Simulation summary

| formula | symmetry | system | functional | remark | electron affinity by DD-RSH-CAM [eV] | ionisation energy by DD-RSH-CAM at the most stable face [eV] |
|---|---|---|---|---|---|---|
| (010) In2SiS3 surface | P-1, No. 2 | - | DD-RSH-CAM, as a correction to r²SCAN+rVV10 | - | 3.01 | 5.03 |
| (116) AlIn2P3 surface | I-4m2, No. 119 | - | DD-RSH-CAM, as a correction to r²SCAN | - | 3.56 | 5.75 |
| (101) Al2GaN3 surface | Cm, No. 8 | - | DD-RSH-CAM, as a correction to r²SCAN+rVV10 | - | 1.59 | 7.05 |
| Ga2Te5 (digallium pentatelluride) | I4/m, No. 87 | (110) slab | DD-RSH-CAM, as a correction to r²SCAN+rVV10 | about 0.6 eV more on a face of like energy | 3.78 | 5.32 |
| Sr3In2O6 | I4/mmm | (101) surface | DD-RSH-CAM, as a correction to r²SCAN | the crystal distorts in a learned potential | 2.15 | 5.61 |
| (10-1) Ca3Si2P4 surface | P2_1/c, No. 14 | - | DD-RSH-CAM, as a correction to r²SCAN | - | 2.84 | 4.48 |